Compound, Symmetry, Theory, Remark, ΔHf [eV atom⁻¹]
La2HFCl4, "C2/m, no. 12", r²SCAN, doubtful: it includes the strain energy of another functional's geometry, -2.73
La2PdAl6, P-3m1, PET-OMAD-S (machine-learned potential), -, -0.52